Calculations on CsAlF4 in P-62m, hexagonal with r²SCAN yield a theoretical density of 4.07 g/cm³, a signed distance to the hull of all other phases (positive above) of -15 meV per atom and an E_coh of 4.95 eV per atom. Calculations on Lu3Ag2AuO6 in C2/m, monoclinic with r²SCAN yield a theoretical density of 9.17 g/cm³ and an E_coh of 5.73 eV per atom. Calculations on Ba2BiBrCl6 in Immm, orthorhombic with r2SCAN+rVV10 yield a theoretical density of 4.59 g/cm³ and an E_coh of 3.79 eV per atom. With r²SCAN, we obtain for Li3AlGeO5 in C2/c, monoclinic a theoretical density of 4.13 g/cm³, a signed distance to the hull of all other phases (positive above) of 60 meV per atom and an E_coh of 5.04 eV per atom. With r2SCAN+rVV10, we obtain for KCdPS4 in I-4, tetragonal a theoretical density of 3.04 g/cm³, a signed distance to the hull of all other phases (positive above) of 0 meV per atom and an E_coh of 3.38 eV per atom. Calculations on YRuSn2 in Cmcm with GGA-PBEsol yield a theoretical density of 8.41 g/cm³ and an electronic DOS g(E_F) of 0.40 per eV per atom. Calculations on Cs2ZnBr4 in Pnma, orthorhombic with r2SCAN+rVV10 yield a theoretical density of 4.20 g/cm³, a signed distance to the hull of all other phases (positive above) of -18 meV per atom and an E_coh of 2.99 eV per atom. Calculations on HgInPb in P3m1, trigonal with r²SCAN yield a theoretical density of 10.34 g/cm³, a signed distance to the hull of all other phases (positive above) of 27 meV per atom, an E_coh of 1.88 eV per atom and an electronic DOS g(E_F) of 0.40 per eV per atom. With r2SCAN+rVV10, we obtain for Rb3Au3P2 in R-3m, rhombohedral a theoretical density of 6.67 g/cm³, a signed distance to the hull of all other phases (positive above) of -51 meV per atom and an E_coh of 3.18 eV per atom. With r²SCAN, we obtain for SrGeO3 in P6_3/mmc, hexagonal a theoretical density of 5.90 g/cm³, a signed distance to the hull of all other phases (positive above) of 97 meV per atom and an E_coh of 5.26 eV per atom. In experiments on SrGeO3 (triclinic, P-1), the density is 4.47 g/cm³ (direct density measurement). With r2SCAN+rVV10, we obtain for CuPt-ordered InGaAs2 in R3m a theoretical density of 5.49 g/cm³, a signed distance to the hull of all other phases (positive above) of 34 meV per atom and an E_coh of 3.32 eV per atom. With rev-vdW-DF2, we obtain for ThSe2 in P2_1/m, monoclinic a theoretical density of 7.41 g/cm³ and a signed distance to the hull of all other phases (positive above) of 35 meV per atom. Measurements on ThSe2 (Pnma) find a density of 8.5 g/cm³. Calculations on CsMg2Bi2 in I4/mmm, tetragonal with r²SCAN yield a theoretical density of 5.72 g/cm³, a signed distance to the hull of all other phases (positive above) of 40 meV per atom, an E_coh of 2.21 eV per atom and an electronic DOS g(E_F) of 0.57 per eV per atom. With r²SCAN, we obtain for UTc3C in Pm-3m a theoretical density of 12.63 g/cm³, a signed distance to the hull of all other phases (positive above) of -49 meV per atom, an E_coh of 6.59 eV per atom and an electronic DOS g(E_F) of 0.51 per eV per atom. Calculations on Li2PbSnS4 in I-42m, tetragonal with r²SCAN yield a theoretical density of 4.35 g/cm³, a signed distance to the hull of all other phases (positive above) of 12 meV per atom and an E_coh of 3.57 eV per atom. With r²SCAN, we obtain for Sc2BC2 in I4/mmm, tetragonal a theoretical density of 3.48 g/cm³, a signed distance to the hull of all other phases (positive above) of -19 meV per atom and an electronic DOS g(E_F) of 0.35 per eV per atom.